{"formula": "ordered GaSe0.75S0.25", "sg": "P3m1, #156", "case": "tin on the gallium site (Sn_Ga) (site 4 of 4), sublattice concentration 1/16", "xc": "PBE+D3", "computed occupied-unoccupied gap [eV]": 0.000}
{"formula": "In2GaSe3", "case": "sheet", "xc": "GGA-PBEsol", "conduction band minimum below the vacuum level [eV]": 3.9}